| crystal | symmetry | system | theory | remark | result |
|---|---|---|---|---|---|
| α-Al2O3 | R-3c | Sc on Al's site, charge +1, spin 1/2, about C1 symmetry, nucleus: O with 3 Al at 1.86 to 2.01 Å, with the most spin | DD-PBE0 on HSE06 geometries | - | ¹⁷O isotropic hyperfine coupling constant -53.6 MHz; uniaxial hyperfine constant b of the oxygen-17 nucleus (A∥ = a + 2b) -105 MHz; ¹⁷O quadrupolar coupling constant C<sub>Q</sub> -11.5 MHz; ∫(ρ↑ − ρ↓) dV over the atom's Voronoi cell 0.657 electrons |
| monoclinic hafnium oxide | P2<sub>1</sub>/c | Si–W complex (SiHf–WHf), charge -1, spin 1/2, about C1 symmetry, nucleus: O with 1 Si at 1.67 Å and 2 Hf at 2.11 to 2.19 Å, 4.89 Å from the atom with the most spin | r2SCAN on HSE06 geometries | may be spin-contaminated; in a test radical the isotropic part was over 25% off the all-electron value | ¹⁷O isotropic hyperfine coupling constant 63.3 MHz; uniaxial hyperfine constant b of the oxygen-17 nucleus (A∥ = a + 2b) 8.31 MHz |
| HfZrO4 | Pc | Ga on Hf's site next to a vacancy of O, polar orthorhombic phase, Hf and Zr in alternate (001) planes, charge 0, spin 1/2, on the O site with 2 Hf and 1 Zr at a mean 2.11 Å, about C1 symmetry, nucleus: O with 1 Ga at 1.99 Å and 2 Zr at 2.01 to 2.13 Å, 1.99 Å from the atom with the most spin | HSE | this charge is never the stable one | ¹⁷O isotropic hyperfine coupling constant -29.3 MHz; uniaxial hyperfine constant b of the oxygen-17 nucleus (A∥ = a + 2b) -6.15 MHz; ¹⁷O quadrupolar coupling constant C<sub>Q</sub> -2.46 MHz; η 0.81; ∫(ρ↑ − ρ↓) dV over the atom's Voronoi cell 0.043 electrons; spin-up minus spin-down s occupation in the atom's PAW sphere 0.003 electrons |